Computed values

At the ωB97M-V//ωB97X-D3(BJ) level, the gas-phase dissociation SnF4(NH3)⁻ → SnF3(NH3)⁻ (as loosely held pieces) + F (remark: not checked against measurements) shows a dissociation energy D_0 of 2.69 eV.